Simulation summary

rSCAN gives Na2TeBr6 (No. 225) a volume of 33.3 Å³/atom.
vdW-DF-cx predicts that O (No. 63) has a volume of 11.8 Å³/atom.
DFT-PBEsol predicts that Cs2TeI4Cl2 (I4/mmm) has a volume of 40.2 Å³/atom.
DFT (LDA) gives Cs2AgBiBr6 (Fm-3m) (at 6 GPa) a volume of 29.6 Å³/atom.
r²SCAN-L predicts that TaAlC2 (P4/mmm) has a volume of 10.5 Å³/atom.
DFT-PBEsol predicts that In3AlSbPAs2 (No. 8) has a volume of 27.5 Å³/atom.
DFT-PBEsol gives IrIn6 (No. 123) a volume of 23.6 Å³/atom.
DFT-r2SCAN gives In3Al2GaSb6 (C2/m) a volume of 25.9 Å³/atom.
BEEF-vdW predicts that VP2 (No. 12) ([001] axis strained uniaxially by +1.6%) has a volume of 13.8 Å³/atom.
PET-OMat-S (machine-learned potential) predicts that MnInSn (No. 47) has a volume of 21.9 Å³/atom.
DFT-HSE06 predicts that Rb4Pd2Se3S (Cm) has a volume of 29.0 Å³/atom.
HSE12s predicts that SrIrGe2 (No. 166) ((0001)-plane biaxial strain: +1.5%) has a volume of 21.4 Å³/atom.
DFT-HSE06 gives K2SiN2 (I4/mmm) a volume of 22.0 Å³/atom.
OFR2 predicts that W2Ta3 (C2/m) has a volume of 16.8 Å³/atom.
r²SCAN+rVV10 gives Fr4Au4Se3S (No. 44) a volume of 35.9 Å³/atom.
DFT-r2SCAN gives GeSi6C (No. 160) (P = 15 GPa) a volume of 16.1 Å³/atom.